Simulation summary

Q: What does HSE06 give for the beryllium-titanium pair (Be_{Si}–Ti_{Si}) in 4H-silicon carbide (hk configuration on Si sites, total magnetic moment 1 μ_B for q = -1 and 0 μ_B for q = -2) (remark: other motions may carry the capture; the carrier changes its orbital on the way; such barriers missed their lab check, and real ones can be far lower)?
A: The Marcus capture barrier (hole capture at charge -2) is 0.11 eV.

Task: estimate the HSE06 result for substitutional nitrogen on the oxygen site (N_{O}) in A-lanthanum oxide (overall spin moment 0 μB when the defect charge is +1, 1 μB when it is 0, metastable arrangement when it is 0) (remark: one charge is never the lowest (negative U); the host also self-traps holes; such barriers missed their lab check, and real ones can be far lower).
Answer: Marcus capture barrier (hole capture at charge 0) 2.44 eV

Task: estimate the DD-r2SCAN result for the indium-vacancy pair (In_{Ga}–Va_{Ga}) in wurtzite gallium nitride in P6₃mc, No. 186 (spin-polarized, total moment 3 μB at charge state 0 and 2 μB at charge state -1) (remark: the spin is unsure; other motions may carry the capture; the carrier moves to other atoms on the way, and a lower barrier may exist; such barriers missed their lab check, and real ones can be far lower).
Answer: Marcus capture barrier (hole capture at charge -1) 0.48 eV

Task: estimate the HSE06 result for substitutional rhenium on the magnesium site (Re_{Mg}) in cubic magnesium oxide in Fm3̄m, No. 225 (spin-polarized, total moment 2 μB at charge state +3 and 3 μB at charge state +2) (remark: the carrier changes its orbital on the way; such barriers missed their lab check, and real ones can be far lower).
Answer: Marcus capture barrier (hole capture at charge +2) 0.00 eV

Q: What does r²SCAN give for substitutional manganese on the titanium site (Mn_{Ti}) in anatase (titanium dioxide) (spin-polarized, total moment 3 μB at charge state 0 and 4 μB at charge state -1) (remark: the host also self-traps holes; from an extrapolated curve; such barriers missed their lab check, and real ones can be far lower)?
A: The Marcus capture barrier (hole capture at charge -1) is 0.48 eV.

Q: What does HSE06 give for the magnesium-vacancy pair (Mg_{Si}–Va_{O}) in alpha-quartz silica (overall spin moment 0 μB when the defect charge is +2, 1 μB when it is +1, metastable arrangement when it is +1) (remark: it has rearranged away from the named sites; a lower electronic state was found; an unsure charge correction; the carrier changes its orbital on the way; one vibration describes it poorly; such barriers missed their lab check, and real ones can be far lower)?
A: The Marcus capture barrier (electron capture at charge +2) is 0.27 eV, the classical capture barrier from the configuration-coordinate curves (hole capture at charge +1) is 0.57 eV and the Marcus capture barrier (hole capture at charge +1) is 0.29 eV.

Task: estimate the HSE06 result for K on Ga's site in β-Ga2O3 in C2/m (on the Ga site with 6 O neighbours at a mean 2.00 Å, net spin 1 μB at charge -1 and 0 μB at charge -2) (remark: one charge is never the lowest (negative U); the carrier changes its orbital on the way; the host also self-traps holes; such barriers missed their lab check, and real ones can be far lower).
Answer: Marcus capture barrier (hole capture at charge -2) 0.04 eV

Q: What does HSE06 give for the nitrogen-hydrogen pair (N_{O}–Hᵢ) in bixbyite indium oxide (overall spin moment 1 μB when the defect charge is +1, 0 μB when it is 0, metastable arrangement when it is +1) (remark: one charge is never the lowest (negative U); the host also self-traps holes; such barriers missed their lab check, and real ones can be far lower)?
A: The Marcus capture barrier (hole capture at charge 0) is 0.00 eV.

Task: estimate the DD-r2SCAN result for the gold-carbon pair (Au_{Si}–Cᵢ) in diamond cubic silicon (spin-polarized, total moment 1 μB at charge state 0 and 0 μB at charge state -1) (remark: the spin is unsure; the same atoms are lower as another defect; may be a broken-symmetry spin state; such barriers missed their lab check, and real ones can be far lower).
Answer: Marcus capture barrier (electron capture at charge 0) 0.77 eV

Q: What does HISS give for substitutional germanium on the hafnium site (Ge_{Hf}) in ordered Hf₀.₅Zr₀.₅O₂ in Pc, No. 7 (spin-polarized, total moment 1 μB at charge state +1 and 0 μB at charge state 0) (remark: the carrier changes its orbital on the way; such barriers missed their lab check, and real ones can be far lower)?
A: The Marcus capture barrier (electron capture at charge +1) is 2.26 eV.

Task: estimate the HSE06 result for the titanium-nitrogen pair (Ti_{Hf}–Nᵢ) in baddeleyite-type hafnium oxide (overall spin moment 1 μB when the defect charge is -2, 0 μB when it is -3, metastable arrangement when it is -2) (remark: one charge is never the lowest (negative U); the same atoms are lower as another defect; the host also self-traps holes; such barriers missed their lab check, and real ones can be far lower).
Answer: Marcus capture barrier (hole capture at charge -3) 0.18 eV